Simulation summary

formation of Ni(SiH2Cl)Cl(CO)3 from Ni(CO)3 and SiH2Cl2 by gas-phase oxidative addition / ωB97M-V//ωB97X-D3(BJ) (remark: this method missed its lab check on activation energies) / Δ‡H at 298 K (singlet PES, referenced to separated reactants) 103.6 kJ/mol
protolytic elimination of HCl from BCl3 + HCOOH to form BCl2OCHO in the gas phase / ωB97M-V//ωB97X-D3(BJ) (remark: this method missed its lab check on activation energies) / Δ‡H at 298 K (singlet PES, referenced to separated reactants) -9.2 kJ/mol
silylation channel of the gas-phase MoO2Br2 + SiH4 reaction leading to MoO2(SiH3)Br + HBr / CCSD(T)//ωB97X-D3(BJ) (remark: not checked against measurements; its basis overbinds saddles with such heavy atoms, so the barrier is probably too low) / Δ‡H at 298 K (singlet PES, referenced to separated reactants) 159.8 kJ/mol
the gas-phase reaction Pt(acac)2 + HF → PtF(acac) + Hacac, acac: acetylacetonato / r²SCAN-D4//PBE0-D3(BJ) (remark: not checked against measurements; the saddle lies below the separated products; a lower saddle may have been missed; the barrier from the reactants' complex may be much higher) / one-step enthalpic barrier at 298 K, measured from the isolated reactants 95.8 kJ/mol